Computed values

Q: What does SCAN give for a free-standing 2D crystal of CuInSe₂?
A: The electron affinity χ is 4.04 eV.